First-principles data

Task: estimate the LAK with a full core hole on r2SCAN geometries result for an O atom (neighbours Ga at 1.85 Å (which has 4 O), Ga at 1.92 Å (4 O), Ga at 1.94 Å (5 O)) in amorphous indium gallium oxide with an atomic In:Ga ratio of 1:2 (defect-free quenched configuration #6, spectral broadening 1 eV, measured ZnO peak used as the energy calibration standard) (remark: such values missed their lab check; a learned potential made the glass).
Answer: oxygen K-edge XAS onset (0.25 Mb cross-section threshold) 532.66 eV, absorption-weighted mean photon energy ⟨E⟩ at the O K edge from 528 to 548 eV 539.00 eV, X-ray absorption peak energy E_p (O K edge, 1st of 4 peaks) 534.2 eV, O K-edge photoabsorption peak location (no. 2 of 4) 537.9 eV, O K-edge XAS peak energy E_peak (3rd of 4) 542.0 eV and oxygen K-edge absorption peak energy (4th of 4 peaks) 544.0 eV

Task: estimate the transition-state theory with Eckart tunneling on r2SCAN-D4//ωB97X-D3(BJ) result for the gas-phase protolysis SiCl4 + CH3SH → SiCl3SCH3 + HCl (remark: the same calculation in ωB97M-V missed its lab check on rates).
Answer: log10 rate constant (cm3 molecule-1 s-1, 100 °C, high-P limit) -29.7, log10 rate constant (cm3 molecule-1 s-1, 200 °C, high-P limit) -26.3, log10 rate constant (cm3 molecule-1 s-1, 300 °C, high-P limit) -24.1 and log10 rate constant (cm3 molecule-1 s-1, 400 °C, high-P limit) -22.6

Q: What does DD-RSH-CAM give for Ag on Zr's site in HfZrO4 (P21) (an ordered alloy)?
A: The minimum Ag–O interatomic distance in charge state +1 is 1.98 Å, the displacement of Ag from the lattice site in charge state +1 is 0.25 Å, the minimum Ag–O interatomic distance in charge state -1 is 2.11 Å, the displacement of Ag from the lattice site in charge state -1 is 0.23 Å, the minimum Ag–O interatomic distance in charge state -2 is 2.09 Å and the displacement of Ag from the lattice site in charge state -2 is 0.18 Å.

Task: estimate the r2SCAN meta-GGA result for the S_i defect in molybdenum mononitride (Pnma) (S kicks out one N and occupies its site, S2 partial pressure of 1 bar, neglecting compound formation) (remark: not checked against measurements; the defect's cell may have distorted, which slightly raises its energy; the small cell strains the interstitial, raising its energy).
Answer: log₁₀ solubility of S (S/host atomic ratio) at 100 °C -52.2, log₁₀ solubility of S (S/host atomic ratio) at 400 °C -31.1 and log₁₀ solubility of S (S/host atomic ratio) at 800 °C -21.3

Task: estimate the transition-state theory with Eckart tunneling on PW6B95-D3(BJ)//ωB97X-D3(BJ) result for the gas-phase abstraction Pt(CH3)2(cod) + Br → Pt(CH2)(CH3)(cod) + HBr (cod: 1,5-cyclooctadiene) (remark: not checked against measurements).
Answer: log10 rate constant (cm3 molecule-1 s-1, 100 °C, high-P limit) -13.8, log10 rate constant (cm3 molecule-1 s-1, 200 °C, high-P limit) -13.2, log10 rate constant (cm3 molecule-1 s-1, 300 °C, high-P limit) -12.9 and log10 rate constant (cm3 molecule-1 s-1, 400 °C, high-P limit) -12.7

Q: What does rev-vdW-DF2 give for the elementary step HCHO* → CH2* + O* on EtCp-covered Mo(110) (2.3 EtCp nm⁻²) (1.75 nm² surface supercell) (remark: not checked against measurements)?
A: The reaction energy relative to isolated adsorbed species, without coadsorbate interactions is -1.51 eV.

Q: What does r2SCAN molecular dynamics give for one impact of a neutral 25 eV Ar atom on bare TiN(100) (incident along the normal, aimed at a point 0.1 Å from the highest Ti atom, on a line that passes 0.10 Å from Ti 0.2 Å below the top and 0.10 Å from N 2.2 Å below the top, slab at 0 K, at the moment of the greatest force on the projectile) (remark: one trajectory, not a mean)?
A: The force F exerted on the projectile is 54.1 eV/Å, the projectile distance to the closest titanium atom is 1.53 Å, the projectile position along the inward surface normal, with the highest host atom as zero is -1.18 Å and the kinetic energy E_kin of the bombarding particle is 2.54 eV.

Q: What does DFT (PBEsol) give for orthorhombic Pca2₁ ZrO2 ((011)-oriented film at +2% biaxial strain, lowest unconstrained polarization-switching path found for 32 formula units) (remark: not checked against measurements)?
A: The polarisation switching barrier is 21.9 meV per formula unit.

Q: What does binary-encounter-Bethe (BEB) theory on Hartree-Fock orbitals with an ωB97M-V threshold give for gaseous Al(CH2SiMe3)Cl2 (name: dichloro(trimethylsilylmethyl)aluminium) (remark: this method missed its lab check)?
A: The peak total electron-impact ionisation cross-section is 22.7 Å².

Task: estimate the optB86b-vdW on r2SCAN geometries result for dissolved Ca in tungsten mononitride (Pm-3m) (element-rich limits at μ_i = μ_i(pure element) or where a vacancy formation energy reaches zero, other compounds neglected) (remark: not checked against measurements).
Answer: Q_int (equilibrium, W-rich, from the most stable site) 6.56 eV and Q_int (equilibrium, N-rich, from the most stable site) 6.56 eV

Task: estimate the PBEsol on r2SCAN geometries result for the recoil ejection of HfF3 from the surface of fluorinated monoclinic HfO2(001), with 7.6 bridging F per nm², then modified (added HF: 0.9 per nm²) (collective kick of the HfF3 unit (shared ligands in) along the surface normal, outward, 4 Hf–O and 2 F–Hf bonds to the surface, Hf at −1.74 Å relative to the highest atom, 1.06 nm² cell, 0 K) (remark: not checked against measurements).
Answer: energy to remove a neutral HfF3 fragment to infinity without any relaxation 13.39 eV

Q: What does rev-vdW-DF2 give for an ordered monolayer of the thiol C18H38S (R-SH → RS* + H*, R = octadecyl, H* on a surface anion) on pristine (0001) surface of hexagonal La2O3 (remark: not checked against measurements; a small difference, which magnifies errors; at one density or more, includes a rearrangement of the surface)?
A: The energy change per molecule added on taking the packing density from 2.99 to 3.74 per nm² (negative if energy is released) is -3.7 eV and the energy change per molecule added on taking the packing density from 3.74 to 4.99 per nm² (negative if energy is released) is 0.4 eV.

Q: What does HSE06 (partly with r2SCAN force constants) + T-matrix give for Er on Ga's site in β-Ga2O3 (C2/m) (octahedral Ga site, neutral) (remark: not checked against measurements)?
A: The lowest phonon scattering resonance frequency (sharp or broad) from phase-shift analysis is 2.2 THz.

Task: estimate the r2SCAN meta-GGA result for the 12 Ga atoms in amorphous gallium zinc oxide with an atomic Ga:Zn ratio of 1:5 (melt-quench model no. 6, without defects) (remark: not checked against measurements; a learned potential made the glass).
Answer: initial-state Ga 1s XPS shift (std. dev. over atoms) 0.24 eV, lowest Ga 1s binding energy relative to the mean over Ga atoms (initial state) -0.56 eV and highest initial-state Ga 1s core-level shift (CLS) with respect to the atoms' mean binding energy 0.46 eV

Task: estimate the r2SCAN meta-GGA result for a Ga vacancy holding 2 added H near the Al2O3-on-GaN(0001) interface (0.8 Å inside GaN from interface 1, Al2O3/GaN on the (0001) Ga face) (remark: one site in one model; a metastable level in HSE06; includes a wider rearrangement of the stack; the same calculation in HSE06 missed its lab check).
Answer: (+3/+2) charge transition level above the VBM of GaN 0.62 eV

Task: estimate the DFT (PBEsol) result for the band of the Si-C stretch of CH3 bonded to Si (one mode per cell) at the reacting site after the step SiMe3(NMe2) → SiMe3* + NMe2* on bare W(110) (1.1 nm² cell) (remark: not checked against measurements; the product may have lower forms).
Answer: integrated IR absorption intensity per cell, polarised along the surface normal 1.5 km/mol

Q: What does harmonic transition-state theory on rev-vdW-DF2 give for the dissociation step *CH3C(C)NH → *CH3CNH + *C on the (111) facet of Pt (remark: this method missed its lab check on barriers)?
A: The log10 k_fwd (s⁻¹) at 200 °C is 3.0, the log10 k_fwd (s⁻¹) at 300 °C is 4.7, the log10 k_fwd (s⁻¹) at 400 °C is 5.9 and the log10 of the reverse rate coefficient in s⁻¹ per surface site at 300 °C, for unit coverages of the reacting species is 3.1.

Q: What does DFT (PBEsol) give for rutile TiO2 codoped with 2 Ga_Ti and 1 W_Ti per 16 f.u. (energetically lowest arrangement found, zero-stress geometry, Fmm2, a_rutile ≤ b_rutile (ideal rutile cell)) (remark: the same calculation in r2SCAN+rVV10 missed its lab check; the cell is polar, so this may be a frozen ferroelectric's response; undoped rutile TiO2 comes out much too soft)?
A: The soft-mode wavenumber along a is 30 cm-1, the frequency of the soft mode polarized along b is 30 cm-1, the ω_soft (E ∥ c) is 51 cm-1, the soft-mode dielectric strength normalised to the sum over all polar phonons (E ∥ a) is 0.64, the fraction of the b-axis ionic permittivity due to the soft mode is 0.64 and the fractional soft-mode contribution to ε_ion along c is 0.59.

Q: What does r2SCAN meta-GGA give for an As vacancy near the interface of pseudomorphic Al0.25Ga0.75As on GaAs(001) (2.1 Å into the Al0.25Ga0.75As from interface 1, at a site bonded to 1 Al + 3 Ga) (remark: one site in one model; not converged with the cell's size; the same calculation in HSE06 missed its lab check)?
A: The effective Hubbard correlation energy U of the defect at charge 0 is -0.01 eV, the effective Hubbard correlation energy U of the defect at charge -1 is 0.44 eV and the effective Hubbard correlation energy U of the defect at charge -2 is -0.03 eV.

Q: What does r2SCAN-D4/SMD//B3LYP-D4 give for the aqueous cleavage of the Ge-O bond of Ge(SiH3)3-OH (a cluster model of SiGe) by OH⁻ (3 further explicit waters, etchant at 1 mol/L, associative path) (remark: this method missed its lab check)?
A: The G(reactant complex) − G(separated reactants) at 25 °C is 1.5 kJ mol⁻¹, the relative Gibbs energy of TS1 (Ge-O bond forming and H transfer, 25 °C, separated reactants taken as zero) is 25.5 kJ mol⁻¹, the Gibbs energy of the addition intermediate at 25 °C measured from the isolated reactants is 26.3 kJ mol⁻¹, the ΔG(TS2, Ge–O cleavage + H transfer) vs. separated reactants at 25 °C is 24.4 kJ mol⁻¹ and the Gibbs free energy of the product complex relative to the separated reactants at 25 °C is 0.1 kJ mol⁻¹.

Task: estimate the rev-vdW-DF2 result for Pt_2/β-Si3N4(10-10), NH2 density 4.5 nm⁻², NH density 4.5 nm⁻² (unreacted with the surface) (remark: the same calculation in r2SCAN+rVV10 missed its lab check; may include a change of the surface itself; an atom lies within the surface; a lower flat form between the capping groups may have been missed).
Answer: energy of the heaped or upright form relative to the flat-lying form 0.10 eV

Task: estimate the PBEsol + Landauer transport result for the nickel-containing Σ = 3 (112)[1-10] symmetrical tilt boundary in face-centred cubic Rh (substitutional (Rh replaced), solute loading 5.65 atoms per nm²) (remark: the same calculation in r2SCAN missed its lab check on pure metals' clean boundaries; the functionals differ widely on the added resistance; what a magnetic solute adds depends strongly on the functional; the functionals differ on the solute's moment; may not be converged; its magnetic state is unsure).
Answer: segregation-induced change in GB specific resistance -0.015 fΩ m², resistance-area product 0.371 fΩ m², ⟨R⟩, average electron reflection probability 46.0 % and G/A (Landauer) 1.241 ×10¹⁵ S/m²

Task: estimate the r2SCAN meta-GGA result for an O atom (bonded to 2 Ga and 1 Zn; 2.18 Å from the defect) at interstitial H (charge +1; as a hydroxyl; nearest metals Zn at 2.3 Å, Ga at 2.4 Å, Zn at 2.8 Å, Ga at 3.0 Å and Ga at 3.1 Å) in amorphous Ga-Zn oxide (Ga:Zn = 2:1) (remark: not checked against measurements; a learned potential made the glass; without the cell's charged background, about 0.2 eV higher per unit of positive charge; with the core hole its sign may differ).
Answer: ΔE_B(O 1s, initial state) with respect to the pristine-film O average -0.33 eV and initial-state O 1s core-level binding energy shift relative to the same atom in the defect-free structure 0.10 eV

Q: What does rev-vdW-DF2 on r2SCAN+rVV10 geometries give for the reaction La-O + HBr → La-Br + H-O of one molecule with one La-O bond in glassy La2Si2O7 (lowest obtained in a survey of bonds of the same type) (remark: the same calculation in r2SCAN+rVV10 missed its lab check on reaction energies; a learned potential made the glass; the search is unsure in glasses with a metal; the attacked bond doesn't fully break)?
A: The reaction energy ΔE referenced to the isolated molecule and the bare glass, negative if favorable is -1.71 eV.